Crystal & Space group & System & Theory & Result \\
\hline
cubic H6 Li1 Sr1 Ti1 & F-43m, No. 216 & - & DFT-PBEsol & computed energy band gap 0.00 eV \\
cubic C4 Si3 Sn1 & P-43m, No. 215 & +1% uniaxial deformation along [111], cell otherwise fixed & GFN1-xTB (tight binding) & lowest zone-center optical phonon frequency (negative if imaginary) 187.9 cm-1 \\